Task: estimate the the RPA on a second structure type (on r2SCAN's orbitals) result for chalcopyrite InCuSe2.
Answer: ΔE_RPA (α-NaFeO2 type − this phase) 151 meV/atom and unsigned energy difference vs. the polymorph isostructural with α-NaFeO2 (RPA) 151 meV/atom

Task: estimate the the RPA on a second structure type (on r2SCAN's orbitals) result for In2GeTe [I-42d].
Answer: ΔE_RPA (α-NaFeO2 type − this phase) 137 meV/atom and unsigned energy difference vs. the polymorph isostructural with α-NaFeO2 (RPA) 137 meV/atom